When IrCu₂Al₃ (C2/m) is calculated with r2SCAN, the density of electronic states g(E) within roughly 0.4 eV on either side of the Fermi level is 0.232 states/eV per atom.

We ran PBEsol on B substituting for N (next to 2 Hf and 4 Zr) in HfZrN2 (P4/mmm) (1 in 16) (remark: doubtful) and found that its energy of substitution is 2.40 eV.

When TaReS4 (Pm) is calculated with LDA, the me* is 0.48 m_e.

We ran HSE06+D3(BJ) on a N_O center in thenardite (Na₂SO₄) (substituted fraction x = 1/16) and found that its theoretical largest eigenvalue gap in the neighborhood of the Fermi level is 3.355 eV, its theoretical E_LUMO − E_HOMO is 2.751 eV, its net spin magnetic moment per cell is 1 μ_B and its maximum site-projected spin moment is 0.462 μ_B.

We ran r2SCAN on a (112̄0)-oriented NaNbO₃ surface (R3c) (5.5 Å thick) and found that its surface energy γ is 0.84 J m-2.

We ran LDA on a (11-20) film of InBP₂ (around 7 Å in thickness, indices relative to the ordered structure's axes, outermost P exchanged for As) and found that its VBM depth below vacuum is 5.01 eV.

When a (100)-oriented TiTaSi₂ surface (Immm) (7.1 Å thick) is calculated with PBE, the average nearest-neighbor distance is 2.573 Å, the extent of the slab's atomic coordinates along the surface normal is 5.446 Å and the shortest interatomic distance d_min is 2.536 Å.

We ran r2SCAN on a (010)-oriented Ni₃Te₂ surface (P2₁/m) (5.7 Å thick) and found that its density of electronic states g(E) within roughly 0.2 eV on either side of the Fermi level is 0.836 states/eV per atom.

When ordered In₀.₅Al₁.₅O₃ (R3) is calculated with LDA (remark: doubtful: it includes the strain energy of another functional's geometry), the enthalpy of formation is -2.96 eV atom⁻¹.

We ran rVV10 on a (11-20) film of Ca2N (about 9 Å thick, with Mg for the outermost Ca) and found that its theoretical bandgap energy is 0.00 eV.

We ran LDA on a neutral V_Hf center in HfSiTe (P4/nmm) (24-atom cell, chemical potentials of the pure elements) (remark: doubtful: it includes the strain energy of another functional's geometry) and found that its defect formation energy is 4.52 eV.

When Au₃Zn (P6̄m2) is calculated with TPSS, the theoretical bandgap energy is 0.00 eV.

When a sheet of ordered In₀.₅Ga₀.₅S₀.₅Se₀.₅ (R3m) (3 monolayers) is calculated with HSE06@PBE, the theoretical bandgap energy is 1.60 eV.

When BiSb₃STe₅ (Cm) is calculated with PBE0, the theoretical bandgap energy is 0.86 eV.

When a sheet of Ge₄H (outermost H replaced by Br) is calculated with HSEsol, the electron affinity χ is 5.06 eV.

We ran PBEsol on Ti2SiGeO8 (Immm) and found that its enthalpy of formation is -2.66 eV atom⁻¹.